With DFT-LDA, we obtain for the neutral Si vacancy (site 3 of 3) in ZrCoSi$_{3}$ (Cmmm, #65) (50-atom simulation cell) a density of states N(E) averaged over approximately E$_{F}$ ± 0.4 eV of 0.394 states/eV per atom.